Crystal & Symmetry & Case & Theory & Result & experiment \\
\hline
HgTl2Br4 & Pbam, orthorhombic & - & r²SCAN+rVV10 & density 6.70 g/cm³; energy above competing phases 32 meV/atom; cohesive energy 2.39 eV/atom & - \\
Bi2Ba3Li & I4/mmm, tetragonal & - & PBE & density 5.92 g/cm³; energy above competing phases 19 meV/atom; cohesive energy 2.88 eV/atom; states at Fermi level 0.34 per eV per atom & - \\
Cs2MnI4 & I-42m & - & r²SCAN+rVV10 & density 4.26 g/cm³; energy above competing phases 51 meV/atom; cohesive energy 2.90 eV/atom & - \\
OsIr2PtSi4 & Pm & no spin & r2SCAN & density 12.89 g/cm³; cohesive energy 6.49 eV/atom; states at Fermi level 0.22 per eV per atom & - \\
Ni2HfMgH6 & Amm2, orthorhombic & - & r2SCAN & density 7.03 g/cm³; energy above competing phases 34 meV/atom; cohesive energy 3.43 eV/atom; states at Fermi level 0.25 per eV per atom & - \\
Mn2As2O7 & C2/m & - & r²SCAN+U & density 4.41 g/cm³; energy above competing phases -14 meV/atom & - \\
Tc2MnCaO6 & R3, rhombohedral & - & r2SCAN & density 5.64 g/cm³; energy above competing phases 52 meV/atom; cohesive energy 5.55 eV/atom & - \\
NaFe3TiO7 & C2 & - & r²SCAN+U & density 3.68 g/cm³; energy above competing phases 64 meV/atom & - \\
Na2SiO3 & Cmc2_1, orthorhombic & - & r2SCAN & density 2.67 g/cm³; energy above competing phases -52 meV/atom & density 2.614 g/cm³ \\
MnAs2O7 & C2, monoclinic & - & r2SCAN & density 4.54 g/cm³; energy above competing phases 18 meV/atom; cohesive energy 4.32 eV/atom & - \\
C49 ZrSi2 & - & - & r2SCAN & density 4.87 g/cm³; cohesive energy 5.67 eV/atom; states at Fermi level 0.21 per eV per atom & density 4860 kg/m³, or 4.86 g/cm³ (orthorhombic) \\
PtMg2Ca & Pnma, orthorhombic & - & r2SCAN & density 5.29 g/cm³; energy above competing phases -13 meV/atom; cohesive energy 3.48 eV/atom; states at Fermi level 0.52 per eV per atom & - \\